crystal, space group, case, theory, remark, result
"free-standing HfO2 slab (parent phase: polar orthorhombic Pca21, orientation: (010), cation layers: 4)", -, "polar along c, each face carrying 2 × 2 F in place of 2 O per 26 Å²", r2SCAN+rVV10, the same calculation in HSE06 missed its lab check; it may have no barrier to the lower form; only metastable; the k-mesh can miss a band edge, "ionisation energy (from the bulk band edge, face with the higher vacuum level) 10.09 eV; ionisation energy (from the bulk band edge, face with the lower vacuum level) 7.78 eV"
"Y/Ta-codoped ZrO2 in the antipolar Pbca phase, 6.25 cation% Y and 6.25 cation% Ta", -, "zero pressure, one Zr28Y2Ta2O64 SQS", r2SCAN+rVV10, not checked against measurements, calculated band gap (counting any defect levels) 4.13 eV
CH3 adsorbed on Ru(0001) precovered with 1 ML H in fcc hollows, -, "coverage 0.99 × 10¹⁴ cm⁻², molecular state", rev-vdW-DF2, "at best metastable, as a reacted form is lower in r2SCAN+rVV10", shortest bond from adsorbate C to surface Ru 2.23 Å
amorphous In-Ga oxide (In:Ga = 2:1), -, "In atom (bonded to 5 O; 3.12 Å from the defect) at an O vacancy holding one H (charge +1; as H on metal; the missing O was bonded to 2 In and 1 Ga; nearest metals In at 2.0 Å, In at 2.1 Å, Ga at 2.8 Å, In at 3.1 Å and Ga at 3.2 Å)", HSE06 on r2SCAN geometries, "such values missed their lab check, which had only other elements; a learned potential made the glass; includes a lasting rearrangement of the glass", quadrupole coupling C_Q of ¹¹⁵In 151 MHz
bare Mo(110) surface, -, "Si atom (bonded to 2 N and 2 C) of intact adsorbed SiMe2(NMe2)2, θ = 0.89 nm⁻²", r2SCAN+rVV10, "at best metastable, as a reacted form is lower", bond length Si-N 1.80 Å; shortest bond length Si-C 1.86 Å; longest bond length Si-C 1.88 Å; height above the adsorbate-free surface's top heavy atom 3.2 Å
cubic Au (gold), Fm-3m, "isolated 1.91 nm thick (111) slab, [10-1] transport, 8 ML slab, 300 K", PBEsol on rescaled r2SCAN geometries, not checked against measurements, ballistic conductance per width 22.7 G₀/nm; ballistic conductance per cross-sectional area 0.932 ×10¹⁵ S/m²; ratio to the bulk's ballistic conductance per area 1.01; ratio to the bulk's conductivity (at the same constant relaxation time) 0.965
"3-atom copper cluster on oxygen-covered W(110) (1/2 monolayer, three-fold hollows, 2×1)", -, before reaction with the surface, r2SCAN+rVV10, this method missed its lab check, energy of the heaped or upright form less the flat-lying form 0.99 eV
thermal ALD of MoSi2 on Si-terminated tetragonal MoSi2(112) using MoF6 and then SiH4, -, "doses: 10 Pa for 2 s then 100 Pa for 10 s, with 5 s purges", a mean-field microkinetic model on RPBE//rev-vdW-DF2 (worse than guessing on published processes), "this model missed its lab check; some by-products' volatility is assumed; saturation is unsure, as dense layers rebuild the surface; no growth of MoSi2; that may be false, as this functional puts deposition too far uphill; not yet steady", net Mo growth per cycle (100 °C) 0.00 atoms/nm²; net Si growth per cycle (100 °C) -0.025 atoms/nm²; net Mo growth per cycle (200 °C) 0.00 atoms/nm²; net Si growth per cycle (200 °C) 0.00 atoms/nm²; net Mo growth per cycle (300 °C) 0.00 atoms/nm²; net Si growth per cycle (300 °C) -0.075 atoms/nm²
otherwise clean Si(001)-2×1 with rebonded SB steps, -, "reaction H* + H* → H2(g) (recombinative desorption) at two neighbouring rebonded atoms at a step's foot (Si-H and Ge-H), 4.73 nm² cell", RPBE//r2SCAN+rVV10, "not checked against measurements; a structure isn't fully relaxed; the steps were kept buckled, though a level form with spins is lower in some methods", "reaction energy (to the separated products) 1.29 eV; reaction energy (to the adsorbed products, before desorption) 1.32 eV; desorption energy of the gaseous product -0.03 eV"
"fluorinated monoclinic ZrO2(-111), with 18.0 F per nm²", -, "ligand transfer F* + Hacac → acac* + HF, which hands acac to a top Zr atom (originally bonded to 5 F and 3 O), 1.33 nm² cell", HSE06-D3(BJ)//r2SCAN+rVV10, "r2SCAN+rVV10 missed its lab check on barriers; other bonds change too; the barrier may be largely the molecule's release from another site; the starting site has a lower form; the surface is metastable, as it has a lower form", "reverse barrier (from the adsorbed products) 0.67 eV; overall barrier (largest rise from any state to a later one, desorption included) 1.07 eV"
wurtzite zinc(II) oxide, -, "P_O, most stable configuration of each charge state", hybrid DFT (HSE06), not checked against measurements, "lowest principal value of the elastic dipole (positive if it expands the crystal) (charge -1, Fermi level at the valence band top) 12.3 eV; middle principal value of the elastic dipole (positive if it expands the crystal) (charge -1, Fermi level at the valence band top) 12.3 eV; highest principal value of the elastic dipole (positive if it expands the crystal) (charge -1, Fermi level at the valence band top) 13.0 eV"
the gas-phase reaction SiF3(OPh) → SiF3 + OPh, -, -, a collision-limit estimate on ωB97M-V//PBE0-D3(BJ), not checked against measurements, log10 of an upper bound on the high-pressure rate constant in s⁻¹ (200 °C) -30.3; log10 of an upper bound on the high-pressure rate constant in s⁻¹ (300 °C) -21.6; log10 of an upper bound on the high-pressure rate constant in s⁻¹ (400 °C) -15.5